{"compound": "CsRbGeBr4", "space_group": "I4mm, No. 107", "system": "-2% biaxial strain in the (110) plane", "method": "MACE-MPA-0+D3(BJ) (machine-learned potential)", "energy relative to the unstrained cell [meV/atom]": 2.840, "mean in-plane stress, positive in tension [GPa]": -0.617}
{"compound": "NaIrTe2", "space_group": "P63/mmc, No. 194", "system": "+1.5% biaxial strain in the (0001) plane, other dimensions held", "method": "PET-OMat-S (machine-learned potential)", "energy relative to the unstrained cell [meV/atom]": 5.486, "mean in-plane stress, positive in tension [GPa]": 2.154}
{"compound": "brookite TiO2", "space_group": "Pbca", "system": "-1.6% uniaxial strain along [001]", "method": "r²SCAN", "energy relative to the unstrained cell [meV/atom]": 1.883, "uniaxial stress, positive in tension [GPa]": -3.576}
{"compound": "WO3", "space_group": "P-421m, No. 113", "system": "-2.25% biaxial strain in the (100) plane, other dimensions held", "method": "r2SCAN+rVV10", "remark": "doubtful: the cells may differ in a second way, such as a distortion that only some of them made, so their differences needn't come from the stated change", "energy relative to the unstrained cell [meV/atom]": 7.879}
{"compound": "BiO2", "space_group": "C2/c", "system": "-1.6% uniaxial strain along [100]", "method": "GGA-PBEsol", "energy relative to the unstrained cell [meV/atom]": 1.645, "uniaxial stress, positive in tension [GPa]": -2.340}
{"compound": "ordered LiTa0.5Nb0.5O3", "space_group": "Amm2, No. 38", "system": "-0.5% biaxial strain in the (001) plane", "method": "GGA-PBEsol", "energy relative to the unstrained cell [meV/atom]": 0.310, "mean in-plane stress, positive in tension [GPa]": -0.718}
{"compound": "hexagonal diamond Si", "system": "-1% biaxial strain in the (11-20) plane", "method": "GGA-PBEsol", "energy relative to the unstrained cell [meV/atom]": 2.697, "mean in-plane stress, positive in tension [GPa]": -2.166}
{"compound": "ordered ZnS0.25Se0.75", "space_group": "I-42m, No. 121", "system": "-1% uniaxial strain along [001]", "method": "r²SCAN", "energy relative to the unstrained cell [meV/atom]": 0.358, "uniaxial stress, positive in tension [GPa]": -0.517}
{"compound": "As4S3O", "space_group": "P1, No. 1", "system": "-1.5% biaxial strain in the (001) plane", "method": "r2SCAN+D3(BJ)", "energy relative to the unstrained cell [meV/atom]": 2.761, "mean in-plane stress, positive in tension [GPa]": -1.345}
{"compound": "LiSrCuF6", "space_group": "P312, No. 149", "system": "+1.5% uniaxial strain along [1-100]", "method": "SevenNet-0 (machine-learned potential)", "energy relative to the unstrained cell [meV/atom]": 0.336, "uniaxial stress, positive in tension [GPa]": 0.505}
{"compound": "CdI2-type SnSe2", "system": "+2.25% uniaxial strain along [1-100]", "method": "rVV10", "energy relative to the unstrained cell [meV/atom]": 3.105, "uniaxial stress, positive in tension [GPa]": 1.568}
{"compound": "ordered MgSn0.5Ge0.5N2", "space_group": "Pmn21, No. 31", "system": "-0.5% uniaxial strain along [100]", "method": "PET-OMat-S+D3(BJ) (machine-learned potential)", "energy relative to the unstrained cell [meV/atom]": 0.229, "uniaxial stress, positive in tension [GPa]": -1.151}
{"compound": "HgTl2PbBr4", "space_group": "C2/m, No. 12", "system": "-2.25% biaxial strain in the (010) plane, other dimensions held", "method": "PET-OMat-S (machine-learned potential)", "energy relative to the unstrained cell [meV/atom]": 3.217, "mean in-plane stress, positive in tension [GPa]": -0.674}
{"compound": "ordered Cd0.75Zn0.25S0.125Se0.875", "space_group": "P3m1, No. 156", "system": "+4.5% biaxial strain in the (0001) plane", "method": "DFT-LDA", "energy relative to the unstrained cell [meV/atom]": 28.94, "mean in-plane stress, positive in tension [GPa]": 3.894}
{"compound": "anatase-type TaNO", "system": "+1.5% biaxial strain in the (001) plane, other dimensions held", "method": "r²SCAN", "energy relative to the unstrained cell [meV/atom]": 10.85, "mean in-plane stress, positive in tension [GPa]": 8.553}
{"compound": "H2CdO2", "space_group": "Cm", "system": "+3% biaxial strain in the (001) plane, other dimensions held", "method": "r²SCAN", "energy relative to the unstrained cell [meV/atom]": 6.684, "mean in-plane stress, positive in tension [GPa]": 3.241}